Hf2Al6Si (C2/m) by r2SCAN meta-GGA → width of the energy range where the principal components of Re ε differ in sign 0.00 eV, mean imaginary part of the interband dielectric function from 800 to 2500 nm 54
BaPb₂MnSe₄ (No. 63) by r²SCAN+rVV10 → unsigned on-site spin magnetic moment (Mn, w/ SOC) 4.18 μB
Ba₂MnF₆ (No. 139) by r²SCAN+U → largest sphere-integrated spin magnetic moment 4.17 μB
AgPd2F11 (Ibam) by r²SCAN+rVV10 → average Bader charge of Ag 1.41 e, average Bader charge of Pd 1.96 e, average Bader charge of F -0.48 e